Mn₃B (Cmcm), double counting: fixed, bands: r2scan, kelvin: 600 by r2SCAN+DMFT at 600 K with a fixed double counting -> magnetic ions' share of the states at the poorer edge of the gap by DMFT, taken as 0 if there is no gap or a wide band sets it 0.00 %
GaGe2Te (P-3m1) by DFT (r2SCAN) -> volume 27.2 Å³ per atom
Cr₆PdGa₄ (P4/mmm) by DFT (r2SCAN) -> density 7.65 g/cm³, energy above competing phases 40 meV/atom, cohesive energy 3.46 eV/atom, states at Fermi level 0.30 per eV per atom
PtAgC (C2/m) by DFT (r2SCAN) -> density 12.22 g/cm³, energy above competing phases 84 meV/atom, cohesive energy 5.36 eV/atom, states at Fermi level 0.29 per eV per atom
LiMg8Mn2ScV3O15 (Cm) by r2SCAN+U -> gain of a spin spiral over the lowest collinear order 2.2 meV per magnetic atom, angle from collinear of the spiral's nearest spins that turn 82 °
Ni₅B₃ (C2/m) by DFT (r2SCAN) -> density 7.95 g/cm³, energy above competing phases 1 meV/atom, cohesive energy 5.51 eV/atom, states at Fermi level 0.41 per eV per atom
Cs₂NiAs₂ (Pmma) by hybrid DFT (HSE06) -> theoretical band gap 1.63 eV
HfAgSn₂ (C2) by DFT (r2SCAN) -> net magnetic moment 0.00 μB per atom
Fe₂Rh₃Si (P2/m) by r2SCAN+DMFT at 600 K with a fixed double counting, paramagnetic -> paramagnet's gap by DMFT 0.0 eV, largest instantaneous local moment along one axis by DMFT 2.85 μB, paramagnet's largest lasting local moment along one axis by DMFT 2.62 μB
Sr₃LaMo₃O₁₂ (P-1) by hybrid DFT (HSE06) -> net magnetic moment 0.00 μB per atom
BaV₃O₈ (P2₁/m) by hybrid DFT (HSE06) -> largest atomic moment 0.68 μB, magnetisation 0.00 T, lead of parallel spins over the best other order -1 meV per magnetic atom
Co3Ni4Pt (Pmmm) by DFT (r2SCAN) -> bulk modulus 217 GPa
BN (P63mc) by G0W0 from r2SCAN -> theoretical least direct gap by G0W0 with spin-orbit coupling 10.20 eV, theoretical excess of the least direct gap over the band gap by G0W0 with spin-orbit coupling 2.29 eV
(331) Co₂MnAl surface (Fm-3m) by DFT (r2SCAN) -> work function 4.44 eV
hexagonal Y₂O₃ (P-3m1) by r2SCANh -> formation energy -3.84 eV per atom [measured: Y2O3 (cubic, Ia-3): formation enthalpy = -455.4 kcal/mol, or -3.95 eV/atom (298 K)]
V₂OF₂ (P-3m1) by r2SCAN+rVV10 -> volume 10.9 Å³ per atom
AlSi₂C₂N (P6₃mc) by DFT (r2SCAN) -> density 3.23 g/cm³, energy above competing phases 35 meV/atom, cohesive energy 6.20 eV/atom
BaBiCuF₇ (P2/c) by DFT (r2SCAN) -> density 6.20 g/cm³, cohesive energy 4.30 eV/atom
SrScAlTiO₆ (R3) by DFT (r2SCAN) -> formation energy -3.43 eV per atom
Mn4Fe6O15 (C2/c) by r2SCAN+U -> volume 10.2 Å³ per atom
BaMgCo₄P₄ (P4/mmm) by r2SCAN+rVV10 -> volume 15.1 Å³ per atom
Sn(OH)Br (R-3) by r2SCAN+rVV10 -> volume 23.7 Å³ per atom
V5Ru2Pt3 (Cmmm) by DFT (r2SCAN) -> largest atomic moment 1.18 μB, magnetisation 0.00 T, size of the spin polarisation at Fermi level 0.00 %, lead of parallel spins over the best other order -47 meV per magnetic atom
Ba₂LuO₃(O₂) (Pmmn) by DFT (r2SCAN) -> density 6.58 g/cm³, energy above competing phases 79 meV/atom, cohesive energy 5.49 eV/atom, states at Fermi level 0.09 per eV per atom
(11-24) NiAs-type CrSe surface by r2SCAN+rVV10 -> surface energy 0.76 J/m²
Lu₂Co₃NiTl₂ (Pmm2), double counting: fixed, kelvin: 600 by PBEsol+DMFT at 600 K with a fixed double counting -> magnetic ions' share of the states at the poorer edge of the gap by DMFT, taken as 0 if there is no gap or a wide band sets it 0.00 %
(001) Mn₂CoGe surface (I-4m2) by DFT (r2SCAN) -> surface energy 1.62 J/m²
Al₂Ge₂O₇ (P1) by DFT-PBEsol -> density 4.73 g/cm³, energy above competing phases 58 meV/atom
ScAu₂Al₂ (Pbcm), spin-restricted by DFT (r2SCAN) -> formation energy -0.66 eV per atom
CrRu₂Rh₂ (R-3m) by DFT (r2SCAN) -> formation energy -0.03 eV per atom
CoFe₃V₂O₁₀ (P1) by r2SCAN+U (remark: not an altermagnet) -> spin polarisation of a current along its best direction 0.00 %, largest altermagnetic splitting 0.00 eV, mean altermagnetic splitting 0.000 eV
CuIn₂AsSe₂ (I-4m2) by DFT (r2SCAN) -> formation energy -0.49 eV per atom